With r2SCAN meta-GGA, we obtain for berlinite (aluminum phosphate) (space group P3_121) a m_e* of 0.50 m₀.
Calculations on orthorhombic RbBaI3 (space group Pnma) (lattice parameters set to RbPbI3 values) with DFT (PBE) yield a m_e* of 0.75 m₀.